orthorhombic PbCN2 (space group Pnma)
functional: r²SCAN+rVV10, without spin-orbit coupling, at 300 K
density-of-states mass of the electrons: 0.89 mₑ
density-of-states mass of the holes: 4.78 mₑ

ZnHfN2 (space group Pna21)
functional: r²SCAN+rVV10
density-of-states mass of the electrons: 0.49 mₑ
density-of-states mass of the holes: 6.91 mₑ
electrons' least distance to the next band, among the states near their edge: 0.33 eV
electron mass in the lightest direction: 0.46 mₑ
electron mass in the heaviest direction: 0.53 mₑ
distance from the electrons' edge to the other spin's: 0.00 eV

rhombohedral MgScAlO4 (space group R3m)
functional: r²SCAN+rVV10
density-of-states mass of the electrons: 7.96 mₑ
density-of-states mass of the holes: 11.03 mₑ
electrons' least distance to the next band, among the states near their edge: 0.33 eV
electron mass in the lightest direction: 1.67 mₑ
electron mass in the heaviest direction: 40.54 mₑ
distance from the electrons' edge to the other spin's: 0.00 eV

Bi2TeS2 (space group R3m)
functional: r2SCAN
density-of-states mass of the electrons: 0.28 mₑ
density-of-states mass of the holes: 0.44 mₑ
mean hole mass in r2SCAN: 0.43 mₑ
electrons' least distance to the next band, among the states near their edge: 0.83 eV
electron mass in the lightest direction: 0.24 mₑ
electron mass in the heaviest direction: 0.50 mₑ

monoclinic AgGaOS (space group P2_1/c)
functional: r2SCAN
density-of-states mass of the electrons: 0.33 mₑ
density-of-states mass of the holes: 5.97 mₑ
electrons' least distance to the next band, among the states near their edge: 0.48 eV
electron mass in the lightest direction: 0.23 mₑ
electron mass in the heaviest direction: 0.43 mₑ
distance from the electrons' edge to the other spin's: 0.00 eV

rhombohedral LiAsF6 (space group R-3)
functional: r²SCAN+rVV10
density-of-states mass of the electrons: 1.17 mₑ
density-of-states mass of the holes: 38.76 mₑ
electron mass in the lightest direction: 1.10 mₑ
electron mass in the heaviest direction: 1.27 mₑ
distance from the electrons' edge to the other spin's: 0.00 eV
holes' least distance to the next band, among the states near their edge: 0.00 eV

tetragonal AgCd2AlTe4 (space group I-42m)
functional: r²SCAN+rVV10
density-of-states mass of the electrons: 0.12 mₑ
density-of-states mass of the holes: 1.00 mₑ
electrons' least distance to the next band, among the states near their edge: 1.09 eV
electron mass in the lightest direction: 0.13 mₑ
electron mass in the heaviest direction: 0.13 mₑ
distance from the electrons' edge to the other spin's: 0.00 eV

K2MgSiO4 (space group Pca21)
functional: a calculation of effective masses (r²SCAN on HSE06's structure, without spin-orbit coupling)
density-of-states mass of the electrons: 0.46 mₑ
density-of-states mass of the holes: 12.61 mₑ
mean hole mass: 11.63 mₑ
electrons' least distance to the next band, among the states near their edge: 0.60 eV
electron mass in the lightest direction: 0.46 mₑ
electron mass in the heaviest direction: 0.46 mₑ

hexagonal GaP
functional: r²SCAN+rVV10
density-of-states mass of the electrons: 2.86 mₑ
density-of-states mass of the holes: 0.97 mₑ
electrons' least distance to the next band, among the states near their edge: 0.19 eV
electron mass in the lightest direction: 0.29 mₑ
electron mass in the heaviest direction: 0.39 mₑ
distance from the electrons' edge to the other spin's: 0.00 eV
experiment: GaP (F-43m): electron mass = 0.25 m_e (n-type, cyclotron mass, B along [100], pulsed-field cyclotron resonance)

Na3Mg2SbS6 (space group C2/m)
functional: a calculation of effective masses (r²SCAN on HSE06's structure, without spin-orbit coupling)
density-of-states mass of the electrons: 1.79 mₑ
density-of-states mass of the holes: 6.08 mₑ
mean hole mass: 1.34 mₑ
electrons' least distance to the next band, among the states near their edge: 2.76 eV
electron mass in the lightest direction: 0.72 mₑ
electron mass in the heaviest direction: 2.17 mₑ

chalcopyrite CuAlSe2
functional: r2SCAN
density-of-states mass of the electrons: 0.16 mₑ
density-of-states mass of the holes: 1.02 mₑ
electrons' least distance to the next band, among the states near their edge: 0.53 eV
electron mass in the lightest direction: 0.16 mₑ
electron mass in the heaviest direction: 0.17 mₑ
distance from the electrons' edge to the other spin's: 0.00 eV

monoclinic ordered In0.5Ga1.5O3 (space group Cm)
functional: r2SCAN
density-of-states mass of the electrons: 0.25 mₑ
density-of-states mass of the holes: 7.49 mₑ
electrons' least distance to the next band, among the states near their edge: 3.64 eV
electron mass in the lightest direction: 0.25 mₑ
electron mass in the heaviest direction: 0.25 mₑ
distance from the electrons' edge to the other spin's: 0.00 eV